Cs$_{2}$U$_{2}$O$_{7}$ (cesium diuranate) (C2/m, no. 12), (001) biaxial strain, ε = +1.5% by DFT (PBEsol) => ε$_{s}$ 15